G0W0@ωB97X-D3(BJ)//ωB97X-D3(BJ) gives gaseous GeH2(OH)2 (name: dihydroxygermane) (remark: not checked against measurements) an E_B of occupied level 9 (numbered from the HOMO, degenerate levels grouped) of 31.0 eV.
G0W0@ωB97X-D3(BJ)//ωB97X-D3(BJ) predicts that gaseous SeH(OEt) (name: ethoxohydridoselenium) (remark: not checked against measurements) has an E_B of occupied level 9 (numbered from the HOMO, degenerate levels grouped) of 20.4 eV, an E_B of occupied level 10 (numbered from the HOMO, degenerate levels grouped) of 22.2 eV, an E_B of occupied level 11 (numbered from the HOMO, degenerate levels grouped) of 24.5 eV and an E_B of occupied level 12 (numbered from the HOMO, degenerate levels grouped) of 31.3 eV.